PBEsol on HSE06 geometries gives Co on Ge's site in diamond-cubic Ge (space group Fd-3m) (at the measured lattice, charge 0, spin 1/2, about C3v symmetry, nucleus: Ge with 4 Ge at 2.44 to 2.45 Å, 4.01 Å from the atom with the most spin, mean of 3 alike) (remark: another electronic state than HSE06's; may be spin-contaminated; the isotropic part lacks core polarization) an isotropic ⁷³Ge hyperfine coupling a of -19.8 MHz and an axial ⁷³Ge hyperfine coupling b (A∥ = a + 2b) of -0.95 MHz.